Calculations on the gas-phase reaction SiF4 + NH3 → SiF3(NH2) + HF with PBE0-D3(BJ) (remark: not checked against measurements; the barrier from the reactants' complex may be much higher) yield an activation enthalpy at 298 K (one step, from separated reactants) of 92.0 kJ/mol and an activation entropy at 298 K and 1 bar (one step, from separated reactants) of -137 J/(mol K). With ωB97M(2)//PBE0-D3(BJ), we obtain for the gas-phase reaction Ge(OtBu)4 + H2O → Ge(OH)(OtBu)3 + tBuOH (remark: not checked against measurements; the barrier from the reactants' complex may be much higher) an activation enthalpy at 298 K (one step, from separated reactants) of 86.7 kJ/mol. Calculations on the gas-phase formation of SiCl(CH₃)₃ and Al(CH₃)Cl₂ from Si(CH₃)₄ and AlCl₃ via ligand exchange with PW6B95-D3(BJ)//ωB97X-D3(BJ) (remark: not checked against measurements) yield an activation enthalpy at 298 K (from separated reactants, singlet path) of 92.9 kJ/mol. Calculations on the gas-phase reaction ZrMe4 + NH3 → ZrMe3(NH2) + CH4 with PBE0-D3(BJ) (remark: not checked against measurements; the barrier from the reactants' complex may be much higher) yield an activation enthalpy at 298 K (one step, from separated reactants) of 23.2 kJ/mol and an activation entropy at 298 K and 1 bar (one step, from separated reactants) of -140 J/(mol K).